Calculated properties

compound; space group; system; functional; remark; m_e* [mₑ]
ordered Ta0.5Nb0.5N; #5; -; GGA-PBEsol; doubtful; 0.45
Ta2O5; #65; [100] axis strained uniaxially by -0.8%; GLLB-SC; doubtful; 0.54
ordered Sc0.5In0.25Ga0.25N; #25; (001)-plane biaxial strain: +1%, cell clamped out of plane; LDA; -; 0.36
PbHgSSe; #25; -; GGA-PBE; doubtful: the gap is so narrow that the bands may be inverted; 0.25
SrAl2TiO6; #121; -; RPBE; -; 1.50
Y2GeSiO7; Cm; +3% uniaxial strain along [001]; GGA-PBE; -; 0.50
1T-SnSSe; -; -; LDA; -; 0.28
B1 MgS; -; (001)-plane biaxial strain: +2%, cell clamped out of plane; GGA-PBE; -; 0.34
InGa4AlN6; #8; (010) biaxial strain, ε = +2%; GGA-PBEsol; -; 0.15
Mg2SnSe6S; -; 2D form; GGA-PBE; -; 0.52
Na3GaF6; #225; -; AM05; -; 0.55
ordered Hf0.25Zr0.75O2; #121; external pressure of 3 GPa; GGA-PBEsol; -; 0.77
Sc2Se2Te; #119; -; RPBE; doubtful: the gap is so narrow that the bands may be inverted; 0.25
ordered CdBiS2I0.5Br0.5; #8; (001)-plane biaxial strain: +3.6%, cell clamped out of plane; r²SCAN; -; 0.37
CdGeO2; P4mm; -; r2SCAN+rVV10; -; 0.45
Cu2GaAlO4; P-3m1; +2% uniaxial strain along [0001]; GGA-PBEsol; -; 0.51
ordered Hg0.25Zn0.75S; #156; (0001) biaxial strain, ε = +0.75%; PW91; -; 0.12
ordered GaP0.4As0.4Sb0.2; #119; -; GGA-PBE; -; 0.05
Cs3LaBr6; #225; constrained to the Cs3YBr6 lattice; r²SCAN; -; 0.44
TaPO5; #15; -; r²SCAN; -; 0.87
Sc2Ge2S5; #164; -; LDA; -; 0.36
Bi2VAsO8; #82; (110) biaxial strain, ε = -0.8%; GGA-PBE; doubtful; 2.33
GaB4P5; #8; (001) biaxial strain, ε = +1.2%; GGA-PBEsol; -; 0.30
Hf2SnO6; P-3m1; -; GGA-PBE; -; 0.63